Simulation summary

We ran optB88-vdW//rev-vdW-DF2 on the reaction Ni(CH2CHCH2)(Cp)* + H* → Ni(Cp)* + CH3CHCH2* on Ni-terminated δ-Ni2Si(100) (axes b < a < c) (remark: this method puts whole depositions too far uphill) and found that its reaction energy at infinite separation of the adsorbed species is -0.79 eV. We ran r2SCAN+rVV10 on the reaction N-H* + N-GaMe2* → (N)2GaMe* + CH4 (later ligand exchange; following N-H* + GaMe3 → N-GaMe2* + CH4; the grafted Ga is bonded to one N and one NH2 of the surface) on GaN(10-10), with one NH2 on each top Ga and one H on each top N (0.99 nm² cell) (remark: not checked against measurements; other bonds change too) and found that its ΔE to the non-interacting products (reaction energy) is 0.73 eV, its reaction energy to the adsorbed products, before desorption is 0.58 eV and its desorption energy of the gas-phase product is 0.15 eV. When the reaction [C4H10O3P]* + Ru(PhEt)(Et-chd) → [C4H10O3P]Ru(PhEt)* + Et-chd (Ru(PhEt)(Et-chd) = (1-ethyl-1,4-cyclohexadiene)(ethylbenzene)ruthenium) at a full inhibitor layer of butylphosphonic acid (bound by BuPO3H2 + OH* → PC4H10O3* + H2O; 3.4 per nm²) on amorphous SiO2 with 4.1 OH per nm² (1.45 nm² cell) is calculated with optB88-vdW//r2SCAN+rVV10 (remark: not checked against measurements; one patch of a glass that a learned potential made; the slab has a lower form), the ΔE, separated reactants → separated products is 2.47 eV. When the dissociation of adsorbed CCNH2 into adsorbed CCNH and H on the Ni/Si-terminated NiSi(111) surface is calculated with r2SCAN+rVV10//rev-vdW-DF2 (remark: not checked against measurements), the reaction energy at infinite separation of the adsorbed species is -0.67 eV. We ran rev-vdW-DF2 on the reaction HCO* → CO* + H* on Si-terminated C49-TiSi2(021) (axes a < c < b) (remark: not checked against measurements) and found that its reaction energy at infinite separation of the adsorbed species is -0.04 eV. When the etch step H(g) → H (on the site's own Si), with the surface's Ge-Si parted (the first reaction of H• near the Si-Si back bond of (*Ge)(*Si)(*SiH)SiH; Ge in place of one of the site's Si neighbours) on mono-H-terminated Si(100)-(2×1) (one H bonded to each dimer atom) (periodic surface cell, 1.18 nm² in area) is calculated with r2SCAN+rVV10 (remark: not checked against measurements), the ΔE_rxn (separated reactants → product) is -1.13 eV. We ran ωB97M-V//r2SCAN+rVV10 on the reaction CoCp(CO)2 → Co(C5H5)(CO)* + CO (CoCp(CO)2 = dicarbonyl(cyclopentadienyl)cobalt) on a-Al2O3 slab with 7.2 surface OH per nm² (1.11 nm² of surface per supercell) (remark: not checked against measurements; one patch of a glass that a learned potential made; the slab has a lower form) and found that its energy of the adsorbed products relative to the separated reactants is 0.12 eV, its ΔE, separated reactants → separated products is 0.27 eV and its E_des of the gaseous product is 0.15 eV. When the reaction Mo((CH3)3CN)(N(CH3)2)* → Mo((CH3)3CN)* + N(CH3)2* on Si-terminated hexagonal MoSi2(10-11) is calculated with optB88-vdW//rev-vdW-DF2 (remark: this method puts whole depositions too far uphill), the reaction energy at infinite separation of the adsorbed species is -0.42 eV.